Computed values

Within r²SCAN+rVV10, La4AuTe3 in Cmmm is found to have a theoretical density of 7.14 g/cc, an energy above the convex hull of competing phases of 22 meV per atom, an atomization energy per atom of 5.08 eV atom⁻¹ and an electronic DOS g(E_F) of 0.70 per eV per atom.
Within DFT (r2SCAN), CaNi4B4 in P4_2/n, tetragonal is found to have a theoretical density of 5.65 g/cc, an energy above the convex hull of competing phases of 51 meV per atom, an atomization energy per atom of 5.40 eV atom⁻¹ and an electronic DOS g(E_F) of 0.44 per eV per atom.
Within DFT (r2SCAN), Ba3V2O7 in I4/mmm, tetragonal is found to have a theoretical density of 6.29 g/cc, an energy above the convex hull of competing phases of 56 meV per atom and an atomization energy per atom of 5.90 eV atom⁻¹.
Within r²SCAN+rVV10, Ge2TeSe in Pm, monoclinic is found to have a theoretical density of 5.73 g/cc, an energy above the convex hull of competing phases of 58 meV per atom, an atomization energy per atom of 3.43 eV atom⁻¹ and an electronic DOS g(E_F) of 0.00 per eV per atom.
Within r²SCAN+rVV10, K2Sn2O3 in I2_13, cubic is found to have a theoretical density of 4.26 g/cc, an energy above the convex hull of competing phases of -50 meV per atom and an atomization energy per atom of 4.11 eV atom⁻¹. In experiments on K2Sn2O3 (rhombohedral, R-3m), the density is 3.98 g/cm³.
UCo5 in F-43m, cubic was studied in DFT (r2SCAN), where its theoretical density equals 11.27 g/cc, its energy above the convex hull of competing phases equals 100 meV per atom, its atomization energy per atom equals 4.80 eV atom⁻¹ and its electronic DOS g(E_F) equals 1.31 per eV per atom.
Nd5Co2O12 in C2/m was studied in hybrid DFT (HSE06), where its theoretical density equals 6.52 g/cc and its energy above the convex hull of competing phases equals 88 meV per atom.
Sr2Nb5O9 in P4/mmm, tetragonal was studied in DFT (r2SCAN), where its theoretical density equals 6.28 g/cc, its energy above the convex hull of competing phases equals 17 meV per atom, its atomization energy per atom equals 6.62 eV atom⁻¹ and its electronic DOS g(E_F) equals 0.15 per eV per atom.